First-principles data

MgCuInTe2S (Cm) was studied in DFT (LDA), where its mixing energy relative to MgCuInTe3 and MgCuInS3 in the Cm structure equals 35.40 meV atom⁻¹.